At the r²SCAN level, SrCa3Pt2Cu2Al8 (Cm) shows a mean distance from Sr to its 15 nearest neighbours of 3.378 Å and a mean distance from Ca to its 15 nearest neighbours of 3.362 Å.
According to r²SCAN, Al8Cu2Pt2CaSr3 (Cm) has a mean distance from Sr to its 15 nearest neighbours of 3.468 Å and a mean distance from Ca to its 15 nearest neighbours of 3.453 Å.